First-principles data

According to PET-OMat-S (machine-learned potential), V2FeS4 (vanadium iron sulfide) in #12 has a mixing enthalpy with respect to C2/m V3S4 and C2/m Fe3S4 of -21.57 meV/atom.